Computed values

## a-InGaZnO<sub>4</sub> (cooling rate 3 K/ps), Ga atom (bonded to 5 O; 3.67 Å from the defect) at interstitial H (charge -1; as H on metal; nearest metals Zn at 1.6 Å, Ga at 2.0 Å, Zn at 2.2 Å, Zn at 2.8 Å and Ga at 2.9 Å)
DFT-r2SCAN results
remark: not checked against measurements; a learned potential made the glass; usually not the lowest form at this charge; without the cell's charged background, about 0.2 eV higher per unit of positive charge; with the core hole its sign may differ
initial-state Ga 1s core-level shift (CLS) from the mean Ga binding energy in the defect-free film: 0.18 eV
initial-state ΔBE(Ga 1s) vs. the same atom without the defect: 0.26 eV

## non-crystalline SiO<sub>2</sub> with 4.1 surface OH groups per square nanometer, reaction O-H* + Ru(tmm)(CO)3 → O-Ru(CO)3(tmm·H)* (Ru(tmm)(CO)3 = tricarbonyl(trimethylenemethane)ruthenium) at a full inhibitor layer of butylphosphonic acid (bound by BuPO3H2 + OH* → PC4H10O3* + H2O; 3.4 per nm²), less one molecule per cell,, A = 1.45 nm², P = 10 Pa
transition-state theory on HSE06-D3(BJ)//r²SCAN+rVV10 results
remark: not checked against measurements; one patch of a glass that a learned potential made; the slab has a lower form; with estimated vibrations
lg(k/s⁻¹) for the reaction starting from the adsorbed state, 250 °C: -4.7